First-principles data

Cr3MnMg2S8 (R-3m) | hybrid DFT (HSE06) | theoretical band gap Eg 0.0 eV
U2CrBa3O9 (Cm) | r²SCAN+U | avg. Bader charge (Ba) 1.58 e | avg. Bader charge (Cr) 1.88 e | avg. Bader charge (U) 2.61 e | avg. Bader charge (O) -1.32 e
Mg2Si (P4/nmm) | DFT (r2SCAN) | closest Mg–Si contact distance 2.67 Å
Na2TlCl3 (Pmc21) | r²SCAN+rVV10 | cell volume per atom 25 Å³/atom
PtCoSi4 (P4/mmm) | DFT (r2SCAN) | interband contribution to ε2 at 0.5 eV 33 | interband contribution to ε2 at 0.75 eV 43 | interband contribution to ε2 at 1 eV 24 | interband contribution to ε2 at 1.25 eV 14 | interband contribution to ε2 at 1.5 eV 11 | interband contribution to ε2 at 2 eV 7.9
PdI2Br (Pmmn) | r²SCAN+rVV10 | N_4d(EF) of Pd in states/(eV·Pd atom) 0.64 | N_5p(EF) of I in states/(eV·I atom) 0.91 | N_4p(EF) of Br in states/(eV·Br atom) 0.39
Sc6Ge2SbTe3 (C2/m) | DFT (r2SCAN) | average Bader volume per Sc atom 12.1 Å³ | average Bader volume per Ge atom 32.9 Å³ | average Bader volume per Sb atom 37.1 Å³ | average Bader volume per Te atom 38.0 Å³
LiNbO3-type ZnPbO3 | DFT (r2SCAN) | number of 2p electrons per oxygen atom in filled states 5.0 | barycentre of the filled part of the O 2p band referenced to the valence band edge Ev -2.39 eV
CrGe2F6 (C2/c) | r²SCAN+U+rVV10 | avg. Bader charge (Cr) 1.63 e | avg. Bader charge (Ge) 1.52 e | avg. Bader charge (F) -0.78 e
FeSc7Br12 (R-3) | r²SCAN+rVV10 shifted to the HSE06 gap | long-wavelength refractive index 2.83 | optical dielectric constant 7.99 | index of refraction n for 589 nm light 2.91 | optical anisotropy Δn in the long-wavelength limit 0.881 | 589 nm birefringence 0.083 | photon energy hν at the 1 per micron onset of direct absorption 0.57 eV
In6Au12Ag (P-1) | DFT (r2SCAN) | number of 4d electrons per silver atom in filled states 9.8 | centre of gravity of the occupied Ag 4d states with respect to the Fermi energy -4.57 eV | number of 5d electrons per gold atom in filled states 9.7 | centre of gravity of the occupied Au 5d states with respect to the Fermi energy -4.56 eV | number of 5s electrons per indium atom in filled states 1.3 | centre of gravity of the occupied In 5s states with respect to the Fermi energy -5.47 eV
NiMg8Li2 (C2/m) | DFT (r2SCAN) | interband contribution to ε2 at 0.5 eV 55 | interband contribution to ε2 at 0.75 eV 27 | interband contribution to ε2 at 1 eV 20 | interband contribution to ε2 at 1.25 eV 28 | interband contribution to ε2 at 1.5 eV 43 | interband contribution to ε2 at 2 eV 23
ordered Rb0.5Li0.5CeS2 (Cmcm) | r²SCAN+rVV10 | closest Li–S contact distance 2.39 Å | closest Ce–S contact distance 2.82 Å | closest Rb–S contact distance 3.34 Å
NpCe2Ca3N6 (C2/m) | r²SCAN shifted to the HSE06 gap | refractive index along the b axis at 589 nm 2.61 | refractive index at 589 nm nearly normal to the ab plane 2.43 | refractive index at 589 nm in a direction 4° from the a axis 2.65
HgTlSbS3 (P2_1/m) | r²SCAN+rVV10 shifted to the HSE06 gap | theoretical absorption onset energy minus bandgap 0.43 eV | photon energy hν at the 10 per micron onset of direct absorption 2.08 eV | α at 589 nm (direct transitions only) 11 per μm | maximum theoretical PV efficiency for a 0.5-micrometer-thick absorber (direct absorption only) 19.6 %
NbAgK2O4 (I-4) | r²SCAN + SOC | spin-orbit-induced spin splitting in the valence band 0.00 meV | spin splitting ΔCB 0.00 meV
InRh5Mg2B2 (P4/mbm) | DFT (r2SCAN) | plasma frequency ωp 4.01 eV | root-mean-square Fermi velocity 5.57 ×10⁵ m/s | ρλ 17.7 ×10⁻¹⁶ Ω m² | minimum plasma frequency 3.16 eV | ħω_p (max) 5.32 eV | product of resistivity and electron mean free path along the most favourable axis 10.2 ×10⁻¹⁶ Ω m²
ZnCaGe2 (P2_1/m) | DFT (r2SCAN) | zz component of the Ca electric-field-gradient tensor in its principal axis system 0.87 ×10²¹ V/m² | electric field gradient asymmetry η at the calcium nucleus 0.56 | Ca quadrupolar coupling constant CQ (absolute value) 0.860 MHz | highest Ca NQR frequency 0.178 MHz | zz component of the Zn electric-field-gradient tensor in its principal axis system -3.39 ×10²¹ V/m² | electric field gradient asymmetry η at the zinc nucleus 0.64
AcPtI (P-3m1) | r²SCAN+rVV10 shifted to the HSE06 gap | long-wavelength refractive index 3.58 | optical dielectric constant 12.8 | index of refraction n for 589 nm light 3.63 | optical anisotropy Δn in the long-wavelength limit 1.177 | 589 nm birefringence 1.383 | photon energy hν at the 1 per micron onset of direct absorption 1.17 eV
ordered Rb1.5K0.5NpTe3 (C2/m) | r²SCAN+rVV10 | closest Np–Te contact distance 2.92 Å | closest K–Te contact distance 3.41 Å | closest Rb–Te contact distance 3.50 Å
V2Te3 (P-1) | DFT (r2SCAN) | theoretical band gap including spin-orbit coupling 0.00 eV
OsTb3O7 (Cmcm), 189Os Mössbauer spectrum | DFT (r2SCAN) | Os isomer shift relative to a ¹⁸⁹Ir source -0.19 mm/s
Sr3TlBi2 (Immm) | r²SCAN+rVV10 | plasma frequency ωp 1.95 eV | root-mean-square Fermi velocity 6.50 ×10⁵ m/s | ρλ 85.4 ×10⁻¹⁶ Ω m² | minimum plasma frequency 0.54 eV | ħω_p (max) 3.26 eV | product of resistivity and electron mean free path along the most favourable axis 30.8 ×10⁻¹⁶ Ω m²
InZnPS (R3m) | DFT (r2SCAN) | zz component of the Zn electric-field-gradient tensor in its principal axis system -3.75 ×10²¹ V/m² | electric field gradient asymmetry η at the zinc nucleus 0.00 | Zn quadrupolar coupling constant CQ (absolute value) 11.1 MHz | highest Zn NQR frequency 3.32 MHz | zz component of the In electric-field-gradient tensor in its principal axis system 11.7 ×10²¹ V/m² | electric field gradient asymmetry η at the indium nucleus 0.00